Calculated properties

At the PET-OMAD-S+D3(BJ) (machine-learned potential) level, a two-dimensional (2D) nanosheet of rhombohedral HfSe2 [R-3m, #166] (number of layers: 1) shows a formation energy of -1.1 eV per atom.
At the r2SCAN level, tetragonal Y2Hf3TiRh6 [I4mm, #107] shows a formation energy of -0.9 eV per atom.
At the PBEsol level, monoclinic Cs4Pb4I9Br3 [Pm, #6] shows a formation energy of -1.3 eV per atom.
According to HSE06, orthorhombic Tl4InI5 [Immm, #71] has a formation energy of -0.8 eV per atom.
According to vdW-DF-C09, Mg4Sc6HfZr [I4/mmm] has a formation energy of 0.0 eV per atom.
According to r2SCAN+D3(BJ)-ATM, trigonal SnAg2InBi [P3m1, #156] has a formation energy of 0.1 eV per atom.
According to LDA, rhombohedral SrMgSe2 [R-3m, #166] (remark: doubtful: it includes the strain energy of another functional's geometry) has a formation energy of -1.6 eV per atom.
At the MACE-MPA-0 (machine-learned potential) level, tetragonal HfTaC2 [P4/nmm, #129] shows a formation energy of -0.9 eV per atom.